DFT results

La2Bi2Ti2O3 (I4/mmm, no. 139) by r²SCAN -> density 7.64 g/cm³, energy above the convex hull of competing phases 11 meV atom⁻¹, cohesive energy E_c 5.71 eV/atom, D(E_F) 0.04 per eV per atom
Ge2Te3 (P-31m, no. 162) by r2SCAN+rVV10 -> density 5.22 g/cm³, energy above the convex hull of competing phases 33 meV atom⁻¹, cohesive energy E_c 3.15 eV/atom
polonium dioxide (Fm-3m, no. 225) by r²SCAN -> density 9.85 g/cm³, energy above the convex hull of competing phases 71 meV atom⁻¹, cohesive energy E_c 3.60 eV/atom [expt.: density = 8.9 g/cm³]
Ca4Bi6O13 (Amm2, no. 38) by r²SCAN -> density 7.18 g/cm³, energy above the convex hull of competing phases 4 meV atom⁻¹, cohesive energy E_c 4.55 eV/atom
KGe2Si5Sb (R3m) by r2SCAN+rVV10 -> density 3.44 g/cm³, energy above the convex hull of competing phases 111 meV atom⁻¹, cohesive energy E_c 4.01 eV/atom, D(E_F) 0.14 per eV per atom
Ca3As2O6 (R-3, no. 148) by r²SCAN -> density 3.96 g/cm³, energy above the convex hull of competing phases -13 meV atom⁻¹, cohesive energy E_c 5.10 eV/atom
SrOs2Be2 (I4/mmm, no. 139) by SCAN -> density 9.66 g/cm³, D(E_F) 0.69 per eV per atom
Ba3SnS (R3c, no. 161) by r²SCAN -> density 4.43 g/cm³, energy above the convex hull of competing phases 74 meV atom⁻¹, cohesive energy E_c 3.82 eV/atom
La4Pd3 (I-43d, no. 220) by r²SCAN -> density 7.47 g/cm³, energy above the convex hull of competing phases 24 meV atom⁻¹, cohesive energy E_c 4.71 eV/atom, D(E_F) 1.08 per eV per atom
InGeS (P-3m1, no. 164) by r2SCAN+rVV10 -> density 4.81 g/cm³, energy above the convex hull of competing phases 21 meV atom⁻¹, cohesive energy E_c 3.72 eV/atom
ZnAu2O4 (I41/amd) by r²SCAN -> density 8.77 g/cm³, energy above the convex hull of competing phases 91 meV atom⁻¹, cohesive energy E_c 3.33 eV/atom
Sc3GaO6 (R-3, no. 148) by r²SCAN -> density 4.39 g/cm³, energy above the convex hull of competing phases 11 meV atom⁻¹, cohesive energy E_c 6.60 eV/atom